At the rev-vdW-DF2 level, WMoTe4 (No. 164) (under biaxial strain of +0.8% in the (0001) plane) shows an a-axis length of 3.563 Å, a unit-cell parameter c of 28.06 Å, a calculated density of 8.506 g/cc, a ⟨dNN⟩ of 2.739 Å, a shortest W–X distance (X in the first shell) of 2.741 Å and a maximum distance from W to its first-shell neighbors of 2.742 Å. At the r2SCAN level, HfZr3CN3 (P3m1) shows an a-axis length of 3.197 Å, a unit-cell parameter c of 11.02 Å, a calculated density of 8.620 g/cc, a ⟨dNN⟩ of 2.279 Å, a shortest Zr–X distance (X in the first shell) of 2.280 Å and a maximum distance from Zr to its first-shell neighbors of 2.363 Å. According to PBEsol, LaScNb2O8 (No. 82) (under uniaxial strain of +1.5% in the [001] direction) has an a-axis length of 5.170 Å, a unit-cell parameter c of 11.08 Å, a calculated density of 5.582 g/cc, a ⟨dNN⟩ of 1.949 Å, a shortest Nb–X distance (X in the first shell) of 1.873 Å and a maximum distance from Nb to its first-shell neighbors of 1.874 Å. At the PBEsol level, NaZnO4 (No. 10) (under uniaxial strain of -0.75% in the [010] direction) shows an a-axis length of 3.961 Å, a lattice parameter b of 3.143 Å, a unit-cell parameter c of 5.144 Å, a calculated density of 3.954 g/cc, a ⟨dNN⟩ of 1.667 Å and a shortest Zn–X distance (X in the first shell) of 2.087 Å.